First-principles data

Calculations on the reaction SiCl3OCH3* → SiCl2OCH3* + Cl* on Si-terminated ZrSi2(021) (axes c < a < b) with harmonic transition-state theory on RPBE//rev-vdW-DF2 (remark: an adsorbed state has a lower form, perhaps behind a barrier; the saddle is mainly another motion than the bond's breaking; the reactant is unbound in this method, so this means little) yield a log10 kf(200 °C) in s⁻¹ of 3.8, a log10 kf(300 °C) in s⁻¹ of 5.1 and a log10 kf(400 °C) in s⁻¹ of 6.1.
Calculations on cyclo[C(CHCH2)CHCHCHCH]* → cyclo[C(CHCH)CHCHCHCH]* + H* on the Al-terminated (10-11) surface of Ni2Al3 with harmonic transition-state theory on optB88-vdW//rev-vdW-DF2 (remark: the same calculation in rev-vdW-DF2 missed its lab check on barriers) yield a log10 kf(200 °C) in s⁻¹ of -4.3, a log10 kf(300 °C) in s⁻¹ of -1.2, a log10 kf(400 °C) in s⁻¹ of 1.0 and a log10 of the reverse rate constant in s⁻¹ at 300 °C, per site at unit coverages of 0.0.
With harmonic transition-state theory on RPBE//rev-vdW-DF2, we obtain for the reaction SiH3N(CH3)2* → N(CH3)2* + SiH3* on Si-terminated NbSi2(10-12) precovered with 7.8 CH3 per nm² (1.53 nm² cell) (remark: the surface itself rearranges; the saddle has no imaginary mode on a rigid slab; the layer rearranges into a higher form than its reference, and a lower one may exist; may include a further rebuilding of the surface; may be too fast, as any rise to the separated fragments isn't counted) a log10 kf(200 °C) in s⁻¹ of -19.6, a log10 kf(300 °C) in s⁻¹ of -14.6 and a log10 kf(400 °C) in s⁻¹ of -11.1.
With harmonic transition-state theory on rev-vdW-DF2, we obtain for the surface reaction Al(CH3)2Cl_ads → Al(CH3)2_ads + Cl_ads on single-crystal Rh(100) (remark: this method missed its lab check on barriers; it probably has a faster way to split) a log10 kf(200 °C) in s⁻¹ of 10.8, a log10 kf(300 °C) in s⁻¹ of 11.1, a log10 kf(400 °C) in s⁻¹ of 11.4, a log10 of the reverse rate constant in s⁻¹ at 300 °C, per site at unit coverages of 8.5 and a log10 of the reactive sticking probability at 300 °C of 0.0.
With harmonic transition-state theory on RPBE//rev-vdW-DF2, we obtain for the reaction Si2H6* → 2 SiH3* on Si-terminated tetragonal MoSi2(112) precovered with 3.6 (Cp) per nm² (supercell area of 1.65 nm²) (remark: the barrier may be too high, as the path starts above the reactants' lowest state; the layer rearranges into a higher form than its reference, and a lower one may exist; the search may have missed a lower arrangement of the layer; the reactant is unbound in this method, so this means little) a log10 kf(200 °C) in s⁻¹ of -15.3, a log10 kf(300 °C) in s⁻¹ of -10.7 and a log10 kf(400 °C) in s⁻¹ of -7.4.
Calculations on the reaction Mo(PhEt)2* → Mo(PhEt)* + PhEt* on Mo(110) precovered with 4.6 NH per nm² (1.75 nm² cell, PhEt: ethylbenzene) with harmonic transition-state theory on optB88-vdW//rev-vdW-DF2 (remark: the same calculation in rev-vdW-DF2 missed its lab check on clean surfaces' barriers; the path may rise further; only an estimate, as no saddle converged; may be too fast, as any rise to the separated fragments isn't counted) yield a log10 kf(200 °C) in s⁻¹ of 0.5, a log10 kf(300 °C) in s⁻¹ of 2.6 and a log10 kf(400 °C) in s⁻¹ of 4.0.
Calculations on SiH(CH3)3* → Si(CH3)3* + H* on Ru(0001) precovered with 5.9 Cl/nm² (supercell area of 1.02 nm²) with harmonic transition-state theory on r2SCAN+rVV10//rev-vdW-DF2 (remark: the same calculation in rev-vdW-DF2 missed its lab check on clean surfaces' barriers; may be too fast, as any rise to the separated fragments isn't counted) yield a log10 kf(200 °C) in s⁻¹ of 10.2, a log10 kf(300 °C) in s⁻¹ of 10.5 and a log10 kf(400 °C) in s⁻¹ of 10.7.
With harmonic transition-state theory on rev-vdW-DF2, we obtain for the reaction Hf(CH3O)(MeCp)2(CH2)* → Hf(CH3O)(MeCp)2* + CH2* on Hf/N-terminated HfN(100) (remark: this method missed its lab check on barriers; only an estimate, as no saddle converged) a log10 kf(200 °C) in s⁻¹ of -0.8, a log10 kf(300 °C) in s⁻¹ of 1.9, a log10 kf(400 °C) in s⁻¹ of 3.7 and a log10 of the reverse rate constant in s⁻¹ at 300 °C, per site at unit coverages of 5.5.
Calculations on the reaction Ti(CH3CH(CH3)O)4* → Ti(CH3CH(CH3)O)3* + CH3CH(CH3)O* on Si/Ti-terminated C54-TiSi2(131) (axes a < b < c) with harmonic transition-state theory on r2SCAN+rVV10//rev-vdW-DF2 (remark: the same calculation in rev-vdW-DF2 missed its lab check on barriers; the barrier may be too low, as DFT didn't follow the whole path) yield a log10 kf(200 °C) in s⁻¹ of 10.5, a log10 kf(300 °C) in s⁻¹ of 10.9, a log10 kf(400 °C) in s⁻¹ of 11.2, a log10 of the reverse rate constant in s⁻¹ at 300 °C, per site at unit coverages of -2.6 and a log10 of the reactive sticking probability at 300 °C of 0.0.
With harmonic transition-state theory on rev-vdW-DF2, we obtain for the reaction AlH2(N(CH3)3)* → AlH2* + N(CH3)3* on Al/Cu-terminated θ-CuAl2(101) (remark: this method missed its lab check on barriers) a log10 kf(200 °C) in s⁻¹ of 6.7, a log10 kf(300 °C) in s⁻¹ of 8.0, a log10 kf(400 °C) in s⁻¹ of 8.9 and a log10 of the reverse rate constant in s⁻¹ at 300 °C, per site at unit coverages of 8.4.
Calculations on H loss from Si3H8* to give SiH3SiHSiH3* and H* on the Si-terminated (111) facet of NiSi2 already carrying 8.7 Cl adatoms per nm² (supercell area of 1.15 nm²) with harmonic transition-state theory on rev-vdW-DF2 (remark: this method missed its lab check on clean surfaces' barriers; the surface itself rearranges) yield a log10 kf(200 °C) in s⁻¹ of -6.5, a log10 kf(300 °C) in s⁻¹ of -3.4, a log10 kf(400 °C) in s⁻¹ of -1.1, a log10 of the reverse rate constant in s⁻¹ at 300 °C, per site at unit coverages of 6.1 and a log₁₀ of the reaction probability per gas-surface collision at 300 °C, without blocking by the layer of -16.7.
Calculations on the RuO(OH) + H → RuO + H2O reaction with all species adsorbed on Al/Ru-terminated RuAl(110) with harmonic transition-state theory on rev-vdW-DF2 (remark: this method missed its lab check on barriers; the saddle is only one stage's, and another may be higher; DFT didn't follow the whole path) yield a log₁₀(k1/s⁻¹), forward step, per site with θ = 1 for each adsorbed reactant, T = 200 °C of -4.4, a log₁₀(k1/s⁻¹), forward step, per site with θ = 1 for each adsorbed reactant, T = 300 °C of -1.1, a log₁₀(k1/s⁻¹), forward step, per site with θ = 1 for each adsorbed reactant, T = 400 °C of 1.1 and a log10 of the reverse rate constant in s⁻¹ at 300 °C, per site at unit coverages of 7.4.
Calculations on CH3CHC* dissociation into CH2CHC* + H* on ScSi(010) (Sc/Si termination, c < a < b setting) with harmonic transition-state theory on rev-vdW-DF2 (remark: this method missed its lab check on barriers) yield a log10 kf(200 °C) in s⁻¹ of 5.1, a log10 kf(300 °C) in s⁻¹ of 6.5, a log10 kf(400 °C) in s⁻¹ of 7.5 and a log10 of the reverse rate constant in s⁻¹ at 300 °C, per site at unit coverages of 5.3.
With harmonic transition-state theory on RPBE//rev-vdW-DF2, we obtain for SiH3CH3* → SiH2CH3* + H* on the Ni-terminated (100) surface of δ-Ni2Si (b < a < c setting) with 2.9 CH2CHCH2/nm² preadsorbed (supercell area of 1.05 nm²) (remark: the layer rearranges into a higher form than its reference, and a lower one may exist) a log10 kf(200 °C) in s⁻¹ of 12.6, a log10 kf(300 °C) in s⁻¹ of 12.7, a log10 kf(400 °C) in s⁻¹ of 12.9, a log10 of the reverse rate constant in s⁻¹ at 300 °C, per site at unit coverages of 13.1 and a log₁₀ of the reaction probability per gas-surface collision at 300 °C, without blocking by the layer of -2.1.
With harmonic transition-state theory on r2SCAN+rVV10//rev-vdW-DF2, we obtain for AlI3* → AlI2* + I* on Ir-precovered Al/Ir-terminated IrAl(110) (15.6 Ir/nm²) (supercell area of 1.02 nm²) (remark: the same calculation in rev-vdW-DF2 missed its lab check on clean surfaces' barriers; a bond is so stretched that an adsorbate may be little more than its pieces; an adsorbed state may be short-lived; it may split as it lands; may be too fast, as any rise to the separated fragments isn't counted) a log10 kf(200 °C) in s⁻¹ of 8.8, a log10 kf(300 °C) in s⁻¹ of 9.4 and a log10 kf(400 °C) in s⁻¹ of 9.9.
Calculations on the reaction COH* → CO* + H* on Pt(111) with harmonic transition-state theory on RPBE//rev-vdW-DF2 yield a log10 kf(200 °C) in s⁻¹ of 3.6, a log10 kf(300 °C) in s⁻¹ of 5.2, a log10 kf(400 °C) in s⁻¹ of 6.4 and a log10 of the reverse rate constant in s⁻¹ at 300 °C, per site at unit coverages of -0.4.
With harmonic transition-state theory on RPBE//rev-vdW-DF2, we obtain for the reaction Al(N(CH3)2)2F* → Al(N(CH3)2)F* + N(CH3)2* on Al-terminated D023-ZrAl3(110) a log10 kf(200 °C) in s⁻¹ of 5.4, a log10 kf(300 °C) in s⁻¹ of 6.8, a log10 kf(400 °C) in s⁻¹ of 7.8, a log10 of the reverse rate constant in s⁻¹ at 300 °C, per site at unit coverages of 3.8 and a log10 of the reactive sticking probability at 300 °C of 0.0.
With harmonic transition-state theory on RPBE//rev-vdW-DF2, we obtain for the reaction Ir(EtCp)(chd)* → Ir(chd)* + (EtCp)* on Ir(211) (chd: 1,3-cyclohexadiene) (remark: an adsorbate's ring lies on the surface, and has nearly left its metal) a log10 kf(200 °C) in s⁻¹ of 12.2, a log10 kf(300 °C) in s⁻¹ of 12.3 and a log10 kf(400 °C) in s⁻¹ of 12.4.
Calculations on Ni(CH2CHCH2)2* → Ni(CH2CHCH2)* + CH2CHCH2* on Cl-precovered (5.2 nm⁻²) Ni/Si-terminated NiSi(111) (supercell area of 1.16 nm²) with harmonic transition-state theory on RPBE//rev-vdW-DF2 (remark: the layer rearranges into a higher form than its reference, and a lower one may exist; the search may have missed a lower arrangement of the layer; may be too fast, as any rise to the separated fragments isn't counted; the reactant is unbound in this method, so this means little) yield a log10 kf(200 °C) in s⁻¹ of 13.0, a log10 kf(300 °C) in s⁻¹ of 13.1 and a log10 kf(400 °C) in s⁻¹ of 13.1.
With harmonic transition-state theory on rev-vdW-DF2, we obtain for the reaction Co(CH2CHCH2)(CO)3* → Co(CH2CHCH)(CO)3* + H* on Si-terminated CoSi2(111) precovered with 2.7 N(CH3)2 per nm² (supercell area of 1.49 nm²) (remark: this method missed its lab check on clean surfaces' barriers; may be too fast, as any rise to the separated fragments isn't counted) a log10 kf(200 °C) in s⁻¹ of 9.9, a log10 kf(300 °C) in s⁻¹ of 10.3 and a log10 kf(400 °C) in s⁻¹ of 10.5.
Calculations on the reaction Cu(P(CH3)3)(Cp)* + H* → Cu(P(CH3)3)* + CpH* on Al/Cu-terminated η2-CuAl(001) (axes b < c < a) with harmonic transition-state theory on optB88-vdW//rev-vdW-DF2 (remark: the same calculation in rev-vdW-DF2 missed its lab check on barriers; the saddle is only one stage's, and another may be higher; DFT didn't follow the whole path) yield a log₁₀(k1/s⁻¹), forward step, per site with θ = 1 for each adsorbed reactant, T = 200 °C of 6.4, a log₁₀(k1/s⁻¹), forward step, per site with θ = 1 for each adsorbed reactant, T = 300 °C of 7.4, a log₁₀(k1/s⁻¹), forward step, per site with θ = 1 for each adsorbed reactant, T = 400 °C of 8.2 and a log10 of the reverse rate constant in s⁻¹ at 300 °C, per site at unit coverages of 0.9.
Calculations on the decomposition of AlI3* to AlI2* + I* over Al/Ni-terminated NiAl(110) in the presence of preadsorbed atomic chlorine (7.5 atoms/nm²) (supercell area of 0.94 nm²) with harmonic transition-state theory on r2SCAN+rVV10//rev-vdW-DF2 (remark: the same calculation in rev-vdW-DF2 missed its lab check on clean surfaces' barriers; it may split as it lands; the saddle has no imaginary mode on a rigid slab; may be too fast, as any rise to the separated fragments isn't counted) yield a log10 kf(200 °C) in s⁻¹ of 7.8, a log10 kf(300 °C) in s⁻¹ of 8.6 and a log10 kf(400 °C) in s⁻¹ of 9.2.
Calculations on the surface step Al(C2H5)3(ads) → Al(C2H5)2(ads) + C2H5(ads) on Al/Sc-terminated Al3Sc(111) with a preadsorbed N(CH3)2 coverage of 3.4 nm⁻² (supercell area of 1.16 nm²) with harmonic transition-state theory on r2SCAN+rVV10//rev-vdW-DF2 (remark: the same calculation in rev-vdW-DF2 missed its lab check on clean surfaces' barriers; the layer rearranges into a higher form than its reference, and a lower one may exist; may be too fast, as any rise to the separated fragments isn't counted) yield a log10 kf(200 °C) in s⁻¹ of 2.4, a log10 kf(300 °C) in s⁻¹ of 3.6 and a log10 kf(400 °C) in s⁻¹ of 4.5.
With harmonic transition-state theory on r2SCAN+rVV10//rev-vdW-DF2, we obtain for the elementary step *Ir(CH2CHCH2)(CO)3 + *H → *Ir(CO)3 + *CH3CHCH2 on the Si-terminated (011) surface of IrSi (b < a < c setting) (remark: the same calculation in rev-vdW-DF2 missed its lab check on barriers; a lower path, on which other bonds change too, may exist; a much lower path may exist) a log₁₀(k1/s⁻¹), forward step, per site with θ = 1 for each adsorbed reactant, T = 200 °C of -1.8, a log₁₀(k1/s⁻¹), forward step, per site with θ = 1 for each adsorbed reactant, T = 300 °C of 1.2, a log₁₀(k1/s⁻¹), forward step, per site with θ = 1 for each adsorbed reactant, T = 400 °C of 3.3 and a log10 of the reverse rate constant in s⁻¹ at 300 °C, per site at unit coverages of -5.8.
Calculations on the reaction TaH3(cyclo[CCHCHCHCH])(Cp)* → TaH3(Cp)* + cyclo[CCHCHCHCH]* on N-terminated ε-TaN(10-11) with harmonic transition-state theory on RPBE//rev-vdW-DF2 (remark: an adsorbate's ring lies on the surface, and has nearly left its metal; the saddle has no imaginary mode on a rigid slab; the barrier may be too low, as DFT didn't follow the whole path) yield a log10 kf(200 °C) in s⁻¹ of 5.4, a log10 kf(300 °C) in s⁻¹ of 6.9 and a log10 kf(400 °C) in s⁻¹ of 8.0.
Calculations on H loss from SiHCl3* to give SiCl3* and H* on the Si-terminated (110) facet of Mo3Si already carrying 16.3 O adatoms per nm² (supercell area of 1.35 nm²) with harmonic transition-state theory on optB88-vdW//rev-vdW-DF2 (remark: the same calculation in rev-vdW-DF2 missed its lab check on clean surfaces' barriers; the surface itself rearranges; the layer rearranges into a lower form than its reference; counts from the reactant's rearranged layer; the top may be too high, as its layer is in a higher form than the reactant's; the search may have missed a lower arrangement of the layer; may include a further rebuilding of the surface; only an estimate, as no saddle converged; may be too fast, as any rise to the separated fragments isn't counted) yield a log10 kf(200 °C) in s⁻¹ of 0.5, a log10 kf(300 °C) in s⁻¹ of 2.6 and a log10 kf(400 °C) in s⁻¹ of 4.1.
Calculations on the reaction HfCp2Cl2* + Si* → HfCp2Cl* + SiCl* on Si-terminated HfSi(210) (axes b < c < a) with harmonic transition-state theory on optB88-vdW//rev-vdW-DF2 (remark: the same calculation in rev-vdW-DF2 missed its lab check on barriers; only an estimate, as no saddle converged) yield a log₁₀(k1/s⁻¹), forward step, per site with θ = 1 for each adsorbed reactant, T = 200 °C of 5.7, a log₁₀(k1/s⁻¹), forward step, per site with θ = 1 for each adsorbed reactant, T = 300 °C of 6.8, a log₁₀(k1/s⁻¹), forward step, per site with θ = 1 for each adsorbed reactant, T = 400 °C of 7.6 and a log10 of the reverse rate constant in s⁻¹ at 300 °C, per site at unit coverages of 11.4.